According to a learned potential, quasi-harmonic to first order, on a structure that the potential relaxed and DFT didn't, rock-salt ZrC (Fm-3m) has a thermal expansion coefficient along the c axis at 300 K from a machine-learned potential of 5.3 ×10⁻⁶ K⁻¹. In experiments on ZrC (Fm-3m), the linear thermal expansion coefficient is 6.93 10⁻⁶/K (face-centred cubic).
At the a learned potential, quasi-harmonic to first order, on a structure that the potential relaxed and DFT didn't level, vanadium ruthenium germanide (V₂Ru₂Ge) (R-3m) shows a thermal expansion coefficient along the c axis at 300 K from a machine-learned potential of 7.6 ×10⁻⁶ K⁻¹.
According to a learned potential, quasi-harmonic to first order, on a structure that the potential relaxed and DFT didn't, intermetallic TiIr₃Al₂ (P4/mmm) has a thermal expansion coefficient along the c axis at 300 K from a machine-learned potential of 5.7 ×10⁻⁶ K⁻¹.
At the a learned potential, quasi-harmonic to first order, on a structure that the potential relaxed and DFT didn't level, magnesium niobium oxide (Mg₄Nb₂O₉) (P-3c1) shows a thermal expansion coefficient along the c axis at 300 K from a machine-learned potential of 9.4 ×10⁻⁶ K⁻¹.